{"formula": "ordered Sn0.5Ge0.5Bi2Te4", "case": "2D sheet", "xc": "PBE+D3(BJ)", "remark": "doubtful", "E_vac − E_VBM [eV]": 5.18}
{"formula": "ZrSeS", "case": "2D sheet", "xc": "HSE06@PBE", "E_vac − E_VBM [eV]": 6.46}
{"formula": "germanium disulphide", "case": "2D sheet", "xc": "SCAN", "E_vac − E_VBM [eV]": 5.95}
{"formula": "Bi2S3", "case": "sheet", "xc": "HSE06 hybrid DFT", "E_vac − E_VBM [eV]": 6.42}
{"formula": "Sc2BiSbSe4Te2", "case": "2D sheet", "xc": "WC", "remark": "doubtful", "E_vac − E_VBM [eV]": 4.40}
{"formula": "Sb2S3", "case": "sheet", "xc": "HSE06 hybrid DFT", "E_vac − E_VBM [eV]": 6.07}
{"formula": "ordered W0.5Mo0.5O3", "case": "2D sheet", "xc": "vdW-DF-cx", "remark": "doubtful", "E_vac − E_VBM [eV]": 8.16}
{"formula": "ZrSn2S3Se3", "case": "2D sheet, lattice parameters set to TiSn2S3Se3 values", "xc": "DFT (PBEsol)", "remark": "doubtful", "E_vac − E_VBM [eV]": 5.88}
{"formula": "PtSSe", "case": "2D sheet", "xc": "HSE06@PBE", "remark": "doubtful", "E_vac − E_VBM [eV]": 6.86}
{"formula": "SnSSe", "case": "sheet", "xc": "revPBE", "E_vac − E_VBM [eV]": 6.00}
{"formula": "GaTe", "case": "sheet, on the lattice of GaSe", "xc": "r²SCAN+rVV10", "E_vac − E_VBM [eV]": 4.52}
{"formula": "ordered GeS0.5Se0.5", "case": "2D sheet", "xc": "r²SCAN+rVV10", "remark": "doubtful: it relaxed to a cell whose proportions differ from the given one's by over 8%", "E_vac − E_VBM [eV]": 5.24}
{"formula": "CdI2", "case": "sheet", "xc": "r2SCAN meta-GGA", "E_vac − E_VBM [eV]": 6.70}
{"formula": "tin(II) oxide", "case": "2D sheet, uniaxially strained in-plane by +0.75%, normal to a shortest lattice vector", "xc": "DFT-LDA", "E_vac − E_VBM [eV]": 5.59}
{"formula": "WMo3SSe7", "case": "sheet, -1% biaxial strain in its plane", "xc": "HSE06@PBE", "remark": "doubtful", "E_vac − E_VBM [eV]": 5.53}
{"formula": "Zr2SnPtS8", "case": "2D sheet", "xc": "PW91", "E_vac − E_VBM [eV]": 6.31}
{"formula": "Sn2CO2", "case": "2D sheet, isotropic in-plane strain of +1.5%", "xc": "r2SCAN meta-GGA", "E_vac − E_VBM [eV]": 7.27}
{"formula": "GeBi2Se2Te2", "case": "sheet", "xc": "HSE06 hybrid DFT", "remark": "doubtful", "E_vac − E_VBM [eV]": 6.14}
{"formula": "platinum ditelluride", "case": "2D sheet, uniaxial Δa/a0 = +2.25%, with a the shortest lattice vector", "xc": "DFT (PBE)", "E_vac − E_VBM [eV]": 4.77}
{"formula": "LiBiCl4", "case": "2D sheet", "xc": "DFT (PBE)", "E_vac − E_VBM [eV]": 7.55}
{"formula": "WTe2", "case": "sheet", "xc": "PBEsol+SOC", "E_vac − E_VBM [eV]": 4.48}
{"formula": "BiSbS3", "case": "2D sheet, uniaxially strained in-plane by -0.75%, normal to a shortest lattice vector", "xc": "r2SCAN meta-GGA", "remark": "doubtful", "E_vac − E_VBM [eV]": 6.22}
{"formula": "InSb3Te6", "case": "2D sheet", "xc": "PW91", "remark": "doubtful", "E_vac − E_VBM [eV]": 5.07}
{"formula": "H2MnO2", "case": "2D sheet", "xc": "DFT (PBEsol)", "E_vac − E_VBM [eV]": 1.72}
{"formula": "GeS", "case": "sheet", "xc": "r2SCAN meta-GGA", "E_vac − E_VBM [eV]": 5.30}
{"formula": "InS", "case": "sheet", "xc": "DFT (PBEsol)", "E_vac − E_VBM [eV]": 6.42}
{"formula": "Ge4NBr4Cl", "case": "2D sheet", "xc": "DFT (PBE)", "remark": "doubtful", "E_vac − E_VBM [eV]": 5.54}
{"formula": "Hf4TiSe10", "case": "sheet, -1% biaxial strain in its plane", "xc": "r2SCAN meta-GGA", "E_vac − E_VBM [eV]": 5.70}
{"formula": "boron antimonide", "case": "2D sheet", "xc": "HSE06 hybrid DFT", "E_vac − E_VBM [eV]": 4.71}
{"formula": "gallium monoselenide", "case": "2D sheet", "xc": "DFT (PBE)", "E_vac − E_VBM [eV]": 5.77}
{"formula": "Sb2Se2Te", "case": "2D sheet, isotropic in-plane strain of +0.8%", "xc": "PBE+D3(BJ)", "remark": "doubtful", "E_vac − E_VBM [eV]": 5.41}
{"formula": "tungsten(IV) sulfide", "case": "2D sheet, isotropic in-plane strain of +1%", "xc": "DFT (PBE)", "E_vac − E_VBM [eV]": 5.66}